substitutional Rh at the Pt site 1.0 Å below the Si-terminated PtSi(011) surface, axes chosen so that b < a < c by rev-vdW-DF2 => vertical position of Rh above the clean surface's outermost atoms -0.98 Å, Δr(Rh) relative to the lattice site 0.03 Å, minimum Rh–Si interatomic distance 2.31 Å, q_Bader(Rh) -0.83 e, max. host atom displacement 0.09 Å